{"compound": "SrInB2O6", "space_group": "R-3, #148", "system": "cadmium substitutional on indium, 1 in 4", "method": "vdW-DF-C09", "remark": "doubtful: it includes the strain energy of another functional's geometry", "substitution energy [eV]": 2.82}
{"compound": "Ru2CoNi2Al5", "space_group": "P4/mmm", "system": "Mo substituting for Ru, 1 in 8", "method": "DFT (r2SCAN)", "substitution energy [eV]": 1.95}
{"compound": "NaIn2GaF6", "space_group": "Fm-3m, #225", "system": "lead substitutional on gallium, 1 in 4", "method": "PET-OMat-S (machine-learned potential)", "substitution energy [eV]": 1.70}
{"compound": "thortveitite-type Lu2Si2O7", "system": "rhenium substitutional on silicon, 1 in 6", "method": "hybrid DFT (HSE06)", "remark": "doubtful: two programs disagree under PBEsol", "substitution energy [eV]": 7.28}
{"compound": "HfCrSi", "space_group": "Pnma, #62", "system": "yttrium substitutional on hafnium, 1 in 8", "method": "DFT (r2SCAN)", "substitution energy [eV]": 1.10}
{"compound": "Cs2NaLi3As2", "space_group": "Pm", "system": "Sr substituting for Na, 1 in 4", "method": "DFT (PBEsol)", "substitution energy [eV]": 0.01}
{"compound": "Pt", "space_group": "Fm-3m", "system": "Bi substituting for Pt, 1 in 27", "method": "vdW-DF2", "remark": "doubtful", "substitution energy [eV]": 0.36}
{"compound": "MgSe", "space_group": "P4_2/mnm, #136", "system": "bismuth substitutional on selenium, 1 in 16", "method": "DFT (r2SCAN)", "substitution energy [eV]": 3.80}
{"compound": "Ba3LaTa2O9", "space_group": "P-3m1", "system": "Nb substituting for Ta, 1 in 6", "method": "r2SCAN+rVV10", "substitution energy [eV]": 0.35}
{"compound": "LiNbO2", "space_group": "P63/mmc", "system": "Cu substituting for Nb, 1 in 8", "method": "DFT (r2SCAN)", "substitution energy [eV]": 5.18}
{"compound": "L12-ordered CoPt3", "system": "vanadium substitutional on cobalt, 1 in 8", "method": "DFT-LDA", "remark": "doubtful: it includes the strain energy of another functional's geometry", "substitution energy [eV]": -1.77}
{"compound": "ScInSe2", "space_group": "R3m", "system": "As substituting for Se (site 1 of 2), 1 in 26", "method": "DFT (r2SCAN)", "substitution energy [eV]": 1.57}
{"compound": "CsCl-type RuAl", "system": "zirconium substitutional on aluminum, 1 in 16", "method": "AM05", "remark": "doubtful: it includes the strain energy of another functional's geometry", "substitution energy [eV]": -0.12}
{"compound": "La2Cd2PSbO2", "space_group": "P4mm, #99", "system": "nitrogen substitutional on oxygen, 1 in 8", "method": "DFT-LDA", "remark": "doubtful: it includes the strain energy of another functional's geometry", "substitution energy [eV]": 3.97}
{"compound": "K2TaSnO6", "space_group": "Fm-3m, #225", "system": "germanium substitutional on tin, 1 in 4", "method": "DFT (PBEsol)", "substitution energy [eV]": 0.52}
{"compound": "MgAl2O4 spinel", "space_group": "Fd-3m, #227", "system": "lead substitutional on magnesium, 1 in 8", "method": "DFT-LDA", "remark": "doubtful: it includes the strain energy of another functional's geometry", "substitution energy [eV]": 6.28}
{"compound": "wolframite InNbO4", "system": "lanthanum substitutional on niobium, 1 in 4", "method": "DFT (r2SCAN)", "substitution energy [eV]": 4.61}
{"compound": "Ta3Nb3AsP5", "space_group": "P1, #1", "system": "titanium substitutional on tantalum (next to 4 As and 2 P), 1 in 12", "method": "DFT (r2SCAN)", "substitution energy [eV]": -0.50}
{"compound": "FrAu3Se2", "space_group": "P-3m1", "system": "I substituting for Se, 1 in 12", "method": "DFT (PBEsol)", "substitution energy [eV]": 1.00}
{"compound": "CsCl-type NiAl", "system": "vanadium substitutional on nickel, 1 in 16", "method": "r2SCAN-L", "remark": "doubtful: it includes the strain energy of another functional's geometry", "substitution energy [eV]": 1.74}
{"compound": "Mg4IrPtSn2", "space_group": "P-6m2", "system": "Ni substituting for Ir, 1 in 4", "method": "PET-OMat-S (machine-learned potential)", "substitution energy [eV]": 0.77}
{"compound": "Sr2Pt3Al4Ge", "space_group": "P-4m2, #115", "system": "lead substitutional on germanium, 1 in 4", "method": "hybrid DFT (HSE06)", "substitution energy [eV]": 0.78}
{"compound": "BaSrHfZrO6", "space_group": "P2_1, #4", "system": "scandium substitutional on barium, 1 in 4", "method": "DFT-LDA", "remark": "doubtful: it includes the strain energy of another functional's geometry", "substitution energy [eV]": 2.11}
{"compound": "yavapaiite-type SrGeP2O8", "space_group": "C2/m, #12", "system": "gallium substitutional on germanium, 1 in 4", "method": "DFT (PBEsol)", "substitution energy [eV]": 1.20}